Pd2CuIn [P4/mmm, no. 123] was studied in PBEsol, where its density of states within about 0.2 eV of the Fermi level equals 0.221 states/eV per atom, its mean Fermi velocity equals 6.491 10⁵ m/s, its Drude plasma energy (mean over directions) equals 4.949 eV, its Drude plasma energy (in the basal plane) equals 4.333 eV, its Drude plasma energy (along c) equals 5.995 eV and its resistivity times mean free path, ρλ (mean over directions) equals 17.37 10⁻¹⁶ Ω m².
Within r2SCAN, L10 titanium monoaluminide (-1% axial strain in the [001] direction) is found to have a density of states within about 0.2 eV of the Fermi level of 0.803 states/eV per atom, a mean Fermi velocity of 4.058 10⁵ m/s, an energy relative to the unstrained cell of 0.590 meV/atom and a uniaxial stress, positive in tension of -1.343 GPa.
Within HISS, Fe5Ni [P4/mmm, no. 123] (+1.5% axial strain in the [001] direction) (remark: not the ground state; doubtful: the cells may be in different spin or electronic states, so their differences needn't come from the stated change) is found to have a density of states within about 0.2 eV of the Fermi level of 0.357 states/eV per atom, a spin polarisation near the Fermi level of -35.88 %, a largest spin moment on one atom of 3.251 μB, an energy relative to the unstrained cell of -10.50 meV/atom and a uniaxial stress, positive in tension of 0.873 GPa.
Within r²SCAN+rVV10, Ga2Se2Te [R-3m, no. 166] (+0.5% biaxial strain parallel to (0001)) is found to have a density of states within about 0.2 eV of the Fermi level of 0.261 states/eV per atom, an energy relative to the unstrained cell of 0.557 meV/atom and a mean in-plane stress, positive in tension of 0.712 GPa.
ZrNb4 [C2/m, no. 12] (keeping the TiNb4 lattice) was studied in SG4, where its density of states within about 0.2 eV of the Fermi level equals 1.532 states/eV per atom.
Within rSCAN, La2YO3 [P-3m1, no. 164] (+1.2% biaxial strain parallel to (0001)) is found to have a density of states within about 0.2 eV of the Fermi level of 0.435 states/eV per atom, an energy relative to the unstrained cell of 2.126 meV/atom and a mean in-plane stress, positive in tension of 2.030 GPa.
Within HSE06, Ag3Cu [P4/mmm, no. 123] is found to have a density of states within about 0.2 eV of the Fermi level of 0.222 states/eV per atom.
SrCaPdGa [Amm2] was studied in LDA, where its density of states within about 0.2 eV of the Fermi level equals 0.632 states/eV per atom and its mean Fermi velocity equals 4.234 10⁵ m/s.
Ca2Au [Cmce, no. 64] (+1% axial strain in the [100] direction) was studied in HSE06, where its density of states within about 0.2 eV of the Fermi level equals 0.606 states/eV per atom.
Within PBEsol, SrLa [P-3m1] is found to have a density of states within about 0.2 eV of the Fermi level of 1.406 states/eV per atom, a shear modulus (Hill average) of 9.50 GPa, a Young's modulus (Hill average) of 24.56 GPa, an elastic constant C11 of 36.11 GPa, an elastic constant C12 of 17.76 GPa and an elastic constant C13 of 7.06 GPa.
Within LDA, MgAuZn2 [I4/mmm, no. 139] is found to have a density of states within about 0.2 eV of the Fermi level of 0.184 states/eV per atom and a mean Fermi velocity of 11.27 10⁵ m/s.
Hf4ZnC2S [P-6m2, no. 187] was studied in LDA, where its density of states within about 0.2 eV of the Fermi level equals 0.503 states/eV per atom.
Within SCAN+rVV10, In2PdNi [P4/mmm, no. 123] (strained +2.25% in shear between [001] and [100]) is found to have a density of states within about 0.2 eV of the Fermi level of 0.374 states/eV per atom, a mean Fermi velocity of 8.362 10⁵ m/s, an energy relative to the unstrained cell of 1.897 meV/atom and a shear stress of 1.622 GPa.
YPd2Al3 [P6/mmm, no. 191] (+1.5% biaxial strain parallel to (10-10)) was studied in v2-sregTM, where its density of states within about 0.2 eV of the Fermi level equals 0.422 states/eV per atom.
WP2 [Immm] (on the lattice of TaP2) was studied in vdW-DF, where its density of states within about 0.2 eV of the Fermi level equals 0.649 states/eV per atom.
MgPbSi2Sb4 [I-4, no. 82] (keeping the MgCdSi2Sb4 lattice) was studied in r2SCAN, where its density of states within about 0.2 eV of the Fermi level equals 0.341 states/eV per atom.